First-principles data

1. the (111)[1-10] symmetric tilt grain boundary in rutile SnO2: r²SCAN shortest O-O distance 2.60 Å, shortest O-Sn distance 2.01 Å, shortest Sn-Sn distance 3.08 Å